compound; space group; case; functional; remark; energy relative to the R3 ordering [meV per atom]
SiGeSb2Se6; R-3; R-3-ordered, unlike-pair fraction 0%; HSE06+D3; -; 1.799
Ge2AlTaO6; R-3; R-3-ordered, unlike-pair fraction 100%; GAM; doubtful: it includes the strain energy of another functional's geometry; 0.482
Li2SiWO6; R-3; R-3 order with 0% unlike pairs; LDA; doubtful: it includes the strain energy of another functional's geometry; 176.6
HfZrSnSe6; R-3; R-3 order with 100% unlike pairs; MACE-MPA-0 (machine-learned potential); doubtful: it includes the strain energy of another functional's geometry; -0.291